Computed values

formula, case, method, remark, result
clean (0001) face of Al2O3 in the alpha phase, "Si atom (in Br3Si; bonded to 3 Br, and to 3 O and Al of the surface) of reacted SiBr4 (split into Br3Si (on Al and O) and Br (on Al)), adsorbate coverage of 0.73 per nm²", HSE06 ΔSCF on r2SCAN+rVV10 geometries, not checked against measurements; other products may be lower, core-level Si 2p3/2 binding-energy shift (relative to Si bonded to 4 Br in gaseous SiBr4) -0.88 eV
bare amorphous InGaZnO4 substrate, "Si atom (in Cl5Si2; bonded to 3 Cl and Si) of reacted Si2Cl6 (split into Cl5Si2 (on O and Zn) and Cl (on Ga)), adsorbate coverage of 0.86 per nm²", r2SCAN ΔSCF on r2SCAN+rVV10 geometries, "not checked against measurements; one small patch, and a learned potential made the glass; other products may be lower", core-level Si 2p3/2 binding-energy shift (relative to Si bonded to 3 Cl and Si in gaseous Si2Cl6) -0.30 eV; initial-state part of the Si 2p3/2 shift (relative to Si bonded to 3 Cl and Si in gaseous Si2Cl6) 0.66 eV; final-state (screening) part of the Si 2p3/2 shift (relative to Si bonded to 3 Cl and Si in gaseous Si2Cl6) -0.96 eV
"dehydrated amorphous SiO2 with strained, exposed Si sites and 1.4 free OH/nm²", "Si atom (in C6H15O3Si; bonded to 3 O, and to O of the surface) of reacted Si(OEt)4 (split into C6H15O3Si (on O) and C2H5O (on Si)), adsorbate coverage of 0.69 per nm²", PBEsol ΔSCF on r2SCAN+rVV10 geometries, "not checked against measurements; one small patch, and a learned potential made the glass; the surface is metastable, as it has a lower form; other products may be lower", core-level Si 2p3/2 binding-energy shift (relative to Si bonded to 4 O in gaseous Si(OEt)4) 0.68 eV
"Ru(0001), with a quarter layer of O in hcp hollows (2×2)", "Si atom (bonded to 2 H and 2 Cl) of intact adsorbed SiH2Cl2, coverage 0.99 per nm²", RPBE ΔSCF on r2SCAN+rVV10 geometries, "not checked against measurements; at best metastable, as a reacted form is lower", "core-level Si 2p3/2 binding-energy shift (relative to Si bonded to 2 H and 2 Cl in gaseous SiH2Cl2, after adding the adsorbate-free surface's work function) -1.79 eV"